Simulation summary

Formula	Space group	Theory	Result
Pd₂Au₅Al	Pbam, orthorhombic	r²SCAN	magnitude of e²qQ/h at the Al site 7.83 MHz; max. NQR freq. (Al) 2.33 MHz
RbAg₂PSeS₃	Cm, monoclinic	r²SCAN	first-neighbor distance r(P–S) 2.05 Å; first-neighbor distance r(P–Se) 2.23 Å; first-neighbor distance r(Ag–S) 2.59 Å; first-neighbor distance r(Rb–S) 3.26 Å
AgZnAl₁₄	Amm2, orthorhombic	r²SCAN	nearest-neighbour spacing d(Al–Al) 2.80 Å; first-neighbor distance r(Zn–Al) 2.80 Å; first-neighbor distance r(Ag–Al) 2.81 Å
SrNi₂Al₉	P6/mmm, hexagonal	r²SCAN	intraband plasma frequency 4.21 eV; RMS Fermi velocity 6.42 ×10⁵ m/s; product of electrical resistivity ρ and carrier mean free path λ 19.1 ×10⁻¹⁶ Ω m²; minimum plasma energy ħω_p 3.91 eV; Drude plasma energy (maximum over directions) 4.76 eV; ρ × λ (best axis) 15.9 ×10⁻¹⁶ Ω m²
La₃AlSi₂	Pnma, orthorhombic	r²SCAN	elastic stiffness constant C11 112 GPa; elastic stiffness constant C12 33.4 GPa; elastic stiffness constant C13 33.7 GPa; elastic stiffness constant C22 113 GPa; elastic stiffness constant C23 27.3 GPa; elastic stiffness constant C33 63.9 GPa
CePaN₂	R3̄m, rhombohedral	r²SCAN	volume-normalized absorption cross section of a small nanosphere in water (400–700 nm) 20 μm²/μm³; volume-normalized absorption cross section of a small nanosphere in water (700–1350 nm) 9.9 μm²/μm³
K₂ZnCr₄O₁₄·2H₂O	P1̄, triclinic	r²SCAN	ΔH_f -1.71 eV atom⁻¹
cobalt sulphate	I4̄, tetragonal	r²SCAN+U shifted to the HSE06 gap	long-wavelength refractive index 1.56; high-frequency relative permittivity 2.42; index of refraction at 589 nm 1.57; static electronic birefringence 0.007; birefringence at a wavelength of 589 nm 0.007; ν_d 55